| crystal | space group | theory | result | experiment |
|---|---|---|---|---|
| La2NiO4 | Cmce | N12 | magnetic moment per atom 0.08 Bohr magnetons per atom | - |
| OII-hafnium oxide | - | HSE06 | onset of the high-absorption region (α ≥ 10/μm) 6.614 eV; reflectance (589 nm) 14.38 %; 589 nm refractive index 2.222; k (589 nm) 0.000; 193 nm refractive index 2.855; k (193 nm) 0.100 | HfO2 (phase not stated): refractive index 1.95 (infrared) |